Relaxed structures from a DFT study of N(CH3)3 adsorbed on Al-terminated D023-ZrAl3(110)

They can include metastable forms and reference structures, such as a clean host or a free molecule. Learned potentials proposed many of the starting structures, and made any amorphous part.

A slab (Al66C3H9NZr18), relaxed in rev-vdW-DF2 with the first 48 atoms held:
97
Lattice="12.1265 0 0 -0.2084 12.1247 0 0 0 25" pbc="T T F"
Al 6.063 0 6
Al 0.993 1.01 6
Al 8.05 2.021 6
Al 2.979 3.031 6
Al 10.036 4.042 6
Al 4.966 5.052 6
Al -0.104 6.062 6
Al 6.952 7.073 6
Al 1.882 8.083 6
Al 8.938 9.094 6
Al 3.869 10.104 6
Al 10.925 11.114 6
Al 3.529 0.505 7.417
Zr 10.662 1.439 7.417
Zr 5.437 2.602 7.417
Al 0.444 3.537 7.417
Al 7.502 4.546 7.417
Zr 2.508 5.481 7.417
Zr 9.41 6.644 7.417
Al 4.416 7.579 7.417
Al 11.474 8.588 7.417
Zr 6.481 9.523 7.417
Zr 1.256 10.685 7.417
Al 8.389 11.62 7.417
Al 6.063 0 8.834
Al 0.993 1.01 8.834
Al 8.05 2.021 8.834
Al 2.979 3.031 8.834
Al 10.036 4.042 8.834
Al 4.966 5.052 8.834
Al -0.104 6.062 8.834
Al 6.952 7.073 8.834
Al 1.882 8.083 8.834
Al 8.938 9.094 8.834
Al 3.869 10.104 8.834
Al 10.925 11.114 8.834
Zr 3.451 0.581 10.25
Al 10.584 1.516 10.25
Al 5.515 2.525 10.25
Zr 0.522 3.46 10.25
Zr 7.423 4.623 10.25
Al 2.43 5.558 10.25
Al 9.488 6.567 10.25
Zr 4.495 7.502 10.25
Zr 11.396 8.665 10.25
Al 6.403 9.599 10.25
Al 1.334 10.608 10.25
Zr 8.467 11.543 10.25
Al 6.063 0.003 11.586
Al 8.048 2.021 11.587
Al 10.04 4.039 11.587
Al -0.101 6.062 11.586
Al 1.882 8.081 11.587
Al 3.866 10.108 11.587
Al 1.006 1.023 11.721
Al 2.971 3.023 11.705
Al 4.981 5.067 11.72
Al 6.954 7.074 11.694
Al 8.958 9.113 11.723
Al 10.911 11.101 11.722
Zr 10.649 1.444 13.047
Zr 9.43 6.632 13.042
Zr 6.469 9.542 13.042
Zr 1.261 10.673 13.047
Zr 5.438 2.602 13.058
Zr 2.507 5.483 13.057
Al 3.469 0.554 13.398
Al 0.494 3.478 13.399
Al 7.408 4.627 13.447
Al 4.498 7.487 13.444
Al 11.413 8.647 13.411
Al 8.449 11.561 13.411
Al 6.06 0.01 14.238
Al 8.046 2.027 14.233
Al 10.028 4.039 14.235
Al -0.095 6.059 14.238
Al 1.888 8.08 14.233
Al 3.866 10.096 14.235
Al 0.999 1.016 14.53
Al 2.951 3.002 14.477
Al 6.989 7.11 14.457
Al 8.955 9.11 14.545
Al 10.91 11.1 14.545
Al 4.939 5.028 14.684
N 5.012 5.114 16.843
H 7.108 5.456 16.861
H 3.665 6.743 16.941
H 5.387 7.204 16.86
H 6.62 3.742 16.951
H 4.289 3.144 17.14
H 3.031 4.42 17.132
C 6.38 4.757 17.297
C 4.674 6.487 17.292
C 4.05 4.169 17.457
H 6.437 4.801 18.398
H 4.714 6.546 18.394
H 4.111 4.234 18.558

A slab (Al66C3H9NZr18), relaxed in rev-vdW-DF2 with the first 48 atoms held:
97
Lattice="12.1265 0 0 -0.2084 12.1247 0 0 0 25" pbc="T T F"
Al 6.063 0 6
Al 0.993 1.01 6
Al 8.05 2.021 6
Al 2.979 3.031 6
Al 10.036 4.042 6
Al 4.966 5.052 6
Al -0.104 6.062 6
Al 6.952 7.073 6
Al 1.882 8.083 6
Al 8.938 9.094 6
Al 3.869 10.104 6
Al 10.925 11.114 6
Al 3.529 0.505 7.417
Zr 10.662 1.439 7.417
Zr 5.437 2.602 7.417
Al 0.444 3.537 7.417
Al 7.502 4.546 7.417
Zr 2.508 5.481 7.417
Zr 9.41 6.644 7.417
Al 4.416 7.579 7.417
Al 11.474 8.588 7.417
Zr 6.481 9.523 7.417
Zr 1.256 10.685 7.417
Al 8.389 11.62 7.417
Al 6.063 0 8.834
Al 0.993 1.01 8.834
Al 8.05 2.021 8.834
Al 2.979 3.031 8.834
Al 10.036 4.042 8.834
Al 4.966 5.052 8.834
Al -0.104 6.062 8.834
Al 6.952 7.073 8.834
Al 1.882 8.083 8.834
Al 8.938 9.094 8.834
Al 3.869 10.104 8.834
Al 10.925 11.114 8.834
Zr 3.451 0.581 10.25
Al 10.584 1.516 10.25
Al 5.515 2.525 10.25
Zr 0.522 3.46 10.25
Zr 7.423 4.623 10.25
Al 2.43 5.558 10.25
Al 9.488 6.567 10.25
Zr 4.495 7.502 10.25
Zr 11.396 8.665 10.25
Al 6.403 9.599 10.25
Al 1.334 10.608 10.25
Zr 8.467 11.543 10.25
Al 8.053 2.016 11.587
Al 10.036 4.044 11.588
Al 12.019 6.062 11.586
Al 1.878 8.086 11.587
Al 3.87 10.104 11.587
Al 5.855 12.122 11.586
Al 1.007 1.024 11.723
Al 2.96 3.012 11.723
Al 4.965 5.051 11.694
Al 6.937 7.058 11.72
Al 8.947 9.102 11.705
Al 10.912 11.101 11.721
Zr 10.657 1.452 13.047
Zr 5.449 2.583 13.042
Zr 2.488 5.492 13.042
Zr 1.269 10.681 13.047
Zr 9.41 6.643 13.058
Zr 6.479 9.524 13.057
Al 3.469 0.564 13.411
Al 0.504 3.478 13.41
Al 7.419 4.639 13.448
Al 4.509 7.499 13.443
Al 11.424 8.647 13.398
Al 8.449 11.571 13.398
Al 8.052 2.028 14.235
Al 10.029 4.045 14.233
Al 12.012 6.066 14.238
Al 1.89 8.086 14.235
Al 3.871 10.098 14.233
Al 5.858 12.115 14.238
Al 1.007 1.025 14.545
Al 2.963 3.015 14.545
Al 4.929 5.016 14.457
Al 8.968 9.123 14.477
Al 10.919 11.109 14.53
Al 6.975 7.101 14.684
N 6.887 7.032 16.843
H 6.578 4.931 16.868
H 4.803 6.624 16.854
H 5.236 8.353 16.932
H 8.284 5.446 16.96
H 8.844 7.787 17.142
H 7.548 9.024 17.127
C 7.265 5.672 17.302
C 5.507 7.349 17.287
C 7.815 8.011 17.456
H 7.218 5.618 18.404
H 5.444 7.311 18.388
H 7.748 7.953 18.557

A slab (Al66C3H9NZr18), relaxed in rev-vdW-DF2 with the first 48 atoms held:
97
Lattice="12.1265 0 0 -0.2084 12.1247 0 0 0 25" pbc="T T F"
Al 6.063 0 6
Al 0.993 1.01 6
Al 8.05 2.021 6
Al 2.979 3.031 6
Al 10.036 4.042 6
Al 4.966 5.052 6
Al -0.104 6.062 6
Al 6.952 7.073 6
Al 1.882 8.083 6
Al 8.938 9.094 6
Al 3.869 10.104 6
Al 10.925 11.114 6
Al 3.529 0.505 7.417
Zr 10.662 1.439 7.417
Zr 5.437 2.602 7.417
Al 0.444 3.537 7.417
Al 7.502 4.546 7.417
Zr 2.508 5.481 7.417
Zr 9.41 6.644 7.417
Al 4.416 7.579 7.417
Al 11.474 8.588 7.417
Zr 6.481 9.523 7.417
Zr 1.256 10.685 7.417
Al 8.389 11.62 7.417
Al 6.063 0 8.834
Al 0.993 1.01 8.834
Al 8.05 2.021 8.834
Al 2.979 3.031 8.834
Al 10.036 4.042 8.834
Al 4.966 5.052 8.834
Al -0.104 6.062 8.834
Al 6.952 7.073 8.834
Al 1.882 8.083 8.834
Al 8.938 9.094 8.834
Al 3.869 10.104 8.834
Al 10.925 11.114 8.834
Zr 3.451 0.581 10.25
Al 10.584 1.516 10.25
Al 5.515 2.525 10.25
Zr 0.522 3.46 10.25
Zr 7.423 4.623 10.25
Al 2.43 5.558 10.25
Al 9.488 6.567 10.25
Zr 4.495 7.502 10.25
Zr 11.396 8.665 10.25
Al 6.403 9.599 10.25
Al 1.334 10.608 10.25
Zr 8.467 11.543 10.25
Al 6.059 0.003 11.587
Al 8.052 2.021 11.588
Al 10.036 4.039 11.586
Al -0.101 6.058 11.587
Al 1.882 8.085 11.587
Al 3.866 10.104 11.586
Al 1.002 1.019 11.705
Al 2.967 3.018 11.721
Al 4.979 5.066 11.722
Al 6.933 7.053 11.723
Al 8.937 9.092 11.693
Al 10.91 11.099 11.72
Zr 5.45 2.597 13.048
Zr 2.503 5.494 13.047
Zr 9.422 6.624 13.042
Zr 6.461 9.534 13.042
Zr 10.66 1.441 13.056
Zr 1.257 10.684 13.058
Al 3.479 0.564 13.398
Al 0.504 3.488 13.399
Al 7.441 4.606 13.411
Al 4.477 7.52 13.411
Al 11.392 8.68 13.447
Al 8.482 11.54 13.444
Al 6.071 0.002 14.235
Al 8.053 2.015 14.233
Al 10.04 4.032 14.238
Al -0.102 6.07 14.235
Al 1.875 8.086 14.233
Al 3.859 10.107 14.238
Al 1.022 1.04 14.476
Al 2.974 3.025 14.53
Al 4.98 5.067 14.545
Al 6.936 7.056 14.545
Al 8.902 9.056 14.457
Al 10.948 11.142 14.683
N 10.864 11.068 16.841
H 9.407 0.247 16.936
H 10.579 8.964 16.858
H 8.784 10.638 16.86
H 0.153 9.498 16.953
H 11.713 0.943 17.128
H 0.687 11.843 17.139
C 11.257 9.711 17.296
C 9.482 11.37 17.29
C 11.783 12.056 17.456
H 11.211 9.652 18.397
H 9.424 11.331 18.392
H 11.718 11.995 18.557

A slab (Al66C3H9NZr18), relaxed in rev-vdW-DF2 with the first 48 atoms held:
97
Lattice="12.1265 0 0 -0.2084 12.1247 0 0 0 25" pbc="T T F"
Al 6.063 0 6
Al 0.993 1.01 6
Al 8.05 2.021 6
Al 2.979 3.031 6
Al 10.036 4.042 6
Al 4.966 5.052 6
Al -0.104 6.062 6
Al 6.952 7.073 6
Al 1.882 8.083 6
Al 8.938 9.094 6
Al 3.869 10.104 6
Al 10.925 11.114 6
Al 3.529 0.505 7.417
Zr 10.662 1.439 7.417
Zr 5.437 2.602 7.417
Al 0.444 3.537 7.417
Al 7.502 4.546 7.417
Zr 2.508 5.481 7.417
Zr 9.41 6.644 7.417
Al 4.416 7.579 7.417
Al 11.474 8.588 7.417
Zr 6.481 9.523 7.417
Zr 1.256 10.685 7.417
Al 8.389 11.62 7.417
Al 6.063 0 8.834
Al 0.993 1.01 8.834
Al 8.05 2.021 8.834
Al 2.979 3.031 8.834
Al 10.036 4.042 8.834
Al 4.966 5.052 8.834
Al -0.104 6.062 8.834
Al 6.952 7.073 8.834
Al 1.882 8.083 8.834
Al 8.938 9.094 8.834
Al 3.869 10.104 8.834
Al 10.925 11.114 8.834
Zr 3.451 0.581 10.25
Al 10.584 1.516 10.25
Al 5.515 2.525 10.25
Zr 0.522 3.46 10.25
Zr 7.423 4.623 10.25
Al 2.43 5.558 10.25
Al 9.488 6.567 10.25
Zr 4.495 7.502 10.25
Zr 11.396 8.665 10.25
Al 6.403 9.599 10.25
Al 1.334 10.608 10.25
Zr 8.467 11.543 10.25
Al 6.064 0 11.635
Al 8.049 2.021 11.559
Al 10.037 4.043 11.586
Al -0.105 6.062 11.585
Al 1.88 8.082 11.585
Al 3.867 10.102 11.557
Al 1.009 1.025 11.724
Al 2.971 3.015 11.722
Al 4.979 5.062 11.72
Al 6.94 7.061 11.718
Al 8.949 9.111 11.724
Al 10.91 11.1 11.722
Zr 10.658 1.446 13.046
Zr 2.499 5.486 13.047
Zr 9.418 6.639 13.048
Zr 6.466 9.527 13.045
Zr 1.258 10.679 13.047
Zr 5.455 2.591 13.052
Al 3.499 0.551 13.428
Al 0.507 3.474 13.41
Al 7.436 4.622 13.408
Al 4.483 7.503 13.413
Al 11.406 8.653 13.416
Al 8.419 11.575 13.404
Al 8.057 2.047 14.175
Al 10.04 4.044 14.234
Al -0.105 6.062 14.234
Al 1.877 8.08 14.232
Al 3.854 10.08 14.171
Al 5.864 12.106 14.443
Al 1.009 1.019 14.548
Al 2.97 3.018 14.537
Al 4.973 5.05 14.545
Al 6.946 7.07 14.543
Al 8.941 9.112 14.548
Al 10.902 11.109 14.55
N 5.913 12.047 16.627
H 6.289 9.962 16.714
H 8.011 11.733 16.69
H 4.125 0.615 16.792
H 7.707 1.321 16.811
H 5.366 1.896 16.773
H 4.57 10.419 16.846
C 7.471 0.291 17.117
C 5.128 0.891 17.149
C 5.592 10.695 17.142
H 7.501 0.232 18.22
H 5.661 10.689 18.244
H 5.141 0.891 18.254

A slab (Al66C3H9NZr18), relaxed in rev-vdW-DF2 with the first 48 atoms held:
97
Lattice="12.1265 0 0 -0.2084 12.1247 0 0 0 25" pbc="T T F"
Al 6.063 0 6
Al 0.993 1.01 6
Al 8.05 2.021 6
Al 2.979 3.031 6
Al 10.036 4.042 6
Al 4.966 5.052 6
Al -0.104 6.062 6
Al 6.952 7.073 6
Al 1.882 8.083 6
Al 8.938 9.094 6
Al 3.869 10.104 6
Al 10.925 11.114 6
Al 3.529 0.505 7.417
Zr 10.662 1.439 7.417
Zr 5.437 2.602 7.417
Al 0.444 3.537 7.417
Al 7.502 4.546 7.417
Zr 2.508 5.481 7.417
Zr 9.41 6.644 7.417
Al 4.416 7.579 7.417
Al 11.474 8.588 7.417
Zr 6.481 9.523 7.417
Zr 1.256 10.685 7.417
Al 8.389 11.62 7.417
Al 6.063 0 8.834
Al 0.993 1.01 8.834
Al 8.05 2.021 8.834
Al 2.979 3.031 8.834
Al 10.036 4.042 8.834
Al 4.966 5.052 8.834
Al -0.104 6.062 8.834
Al 6.952 7.073 8.834
Al 1.882 8.083 8.834
Al 8.938 9.094 8.834
Al 3.869 10.104 8.834
Al 10.925 11.114 8.834
Zr 3.451 0.581 10.25
Al 10.584 1.516 10.25
Al 5.515 2.525 10.25
Zr 0.522 3.46 10.25
Zr 7.423 4.623 10.25
Al 2.43 5.558 10.25
Al 9.488 6.567 10.25
Zr 4.495 7.502 10.25
Zr 11.396 8.665 10.25
Al 6.403 9.599 10.25
Al 1.334 10.608 10.25
Zr 8.467 11.543 10.25
Al 6.062 -0.001 11.636
Al 8.05 2.022 11.554
Al 10.038 4.043 11.585
Al -0.104 6.063 11.585
Al 1.881 8.082 11.585
Al 3.869 10.102 11.563
Al 1.008 1.024 11.722
Al 2.97 3.015 11.723
Al 4.979 5.063 11.719
Al 6.939 7.062 11.72
Al 8.948 9.11 11.722
Al 10.909 11.1 11.724
Zr 10.659 1.446 13.047
Zr 5.453 2.596 13.046
Zr 2.501 5.486 13.047
Zr 9.419 6.639 13.047
Zr 6.464 9.532 13.05
Zr 1.26 10.679 13.047
Al 3.499 0.55 13.402
Al 0.511 3.473 13.414
Al 7.435 4.623 13.412
Al 4.482 7.503 13.409
Al 11.411 8.65 13.41
Al 8.419 11.573 13.432
Al 8.062 2.048 14.165
Al 10.041 4.045 14.233
Al -0.103 6.062 14.234
Al 1.878 8.08 14.234
Al 3.861 10.079 14.181
Al 6.059 0.014 14.445
Al 1.016 1.017 14.548
Al 2.977 3.015 14.543
Al 4.973 5.053 14.546
Al 6.946 7.073 14.544
Al 8.95 9.105 14.538
Al 10.908 11.106 14.55
N 6.021 0.033 16.632
H 4.109 0.948 16.69
H 5.975 10.047 16.742
H 3.879 11.288 16.749
H 6.247 2.136 16.784
H 7.523 10.922 16.817
H 7.773 1.202 16.873
C 4.614 0.062 17.1
C 6.476 10.936 17.148
C 6.716 1.223 17.176
H 4.584 0.091 18.203
H 6.661 1.218 18.279
H 6.434 10.921 18.252
